Calculated properties

DFT (r2SCAN) run on IrHf6Sb2 (space group P31m), In atom occupying a Sb lattice site (InSb), on 1 of 6 sublattice sites finished: ΔE_sub = 1.28 eV
hybrid DFT (HSE06) run on La2Au4Ga3Si (space group C222), Cd substituting for Au (site 1 of 3), 1 in 12 finished: ΔE_sub = 0.49 eV
DFT (r2SCAN) run on Al2GaInP4 (space group Amm2), Ti atom occupying an In lattice site (TiIn), on 1 of 4 sublattice sites finished: ΔE_sub = -0.12 eV
vdW-DF3-opt2 run on Sn5Ge8Si (space group Cm), Sb atom occupying a Sn lattice site (SbSn) (site 2 of 5), on 1 of 15 sublattice sites finished: ΔE_sub = 0.48 eV